Computed values

dissociation of adsorbed SiI₄ into adsorbed SiI₃ and I on the Co/Si-terminated CoSi(100) surface | harmonic transition-state theory on RPBE//rev-vdW-DF2 (remark: further bonds break past the saddle) | log10 of the site-normalized backward rate constant in s⁻¹ at unit coverages, 300 °C 7.7 | log10 γ at 300 °C, γ = reaction probability per gas-surface collision 0.0
the reaction H2* + I* → HI* + H* on Si-terminated hexagonal MoSi2(10-11) | harmonic transition-state theory on RPBE//rev-vdW-DF2 (remark: DFT didn't follow the whole path) | log10 of the site-normalized backward rate constant in s⁻¹ at unit coverages, 300 °C 8.3
the reaction AlH2(N(CH3)3)* → AlH2* + N(CH3)3* on Rh(111) | harmonic transition-state theory on rev-vdW-DF2 (remark: this method missed its lab check on barriers; a bond is so stretched that an adsorbate may be little more than its pieces) | log10 of the site-normalized backward rate constant in s⁻¹ at unit coverages, 300 °C 6.6
the reaction Ti(CH3)Br3* → TiBr3* + CH3* on Al-terminated Al3Ti(110) | harmonic transition-state theory on RPBE//rev-vdW-DF2 (remark: the program warned about an electronic state; a stray imaginary mode, so a lower structure may lie near; no saddle was found on the path) | log10 of the site-normalized backward rate constant in s⁻¹ at unit coverages, 300 °C 9.4
dissociation of SiBr* into Br* and Si* on Si-terminated C54 TiSi₂(111) | harmonic transition-state theory on r²SCAN+rVV10//rev-vdW-DF2 (remark: the same calculation in rev-vdW-DF2 missed its lab check on barriers; the surface itself rearranges) | log10 of the site-normalized backward rate constant in s⁻¹ at unit coverages, 300 °C 8.6
elementary step *SiH₃N(C(CH₃)(NCH(CH₃)₂))(CH(CH₃)₂) → *SiH₃ + *iPr-amd on the Si termination of CoSi₂(111), iPr-amd: N,N'-diisopropylacetamidinate | harmonic transition-state theory on RPBE//rev-vdW-DF2 | log10 of the site-normalized backward rate constant in s⁻¹ at unit coverages, 300 °C 0.1 | log10 γ at 300 °C, γ = reaction probability per gas-surface collision -20.1
the reaction SiH3OC(CH3)(CHC(CH3)(O))* → SiH2OC(CH3)(CHC(CH3)(O))* + H* on Mo(321) | harmonic transition-state theory on optB88-vdW//rev-vdW-DF2 (remark: the same calculation in rev-vdW-DF2 missed its lab check on barriers; it probably has a faster way to split) | log10 of the site-normalized backward rate constant in s⁻¹ at unit coverages, 300 °C 0.5 | log10 γ at 300 °C, γ = reaction probability per gas-surface collision 0.0
WBr₅* + Al* -> WBr₄* + AlBr* on W (110) | harmonic transition-state theory on rev-vdW-DF2 (remark: this method missed its lab check on barriers; the saddle has no imaginary mode on a rigid slab; close to its periodic image, so may depend on the cell's size; further bonds break past the saddle) | log10 of the site-normalized backward rate constant in s⁻¹ at unit coverages, 300 °C 5.7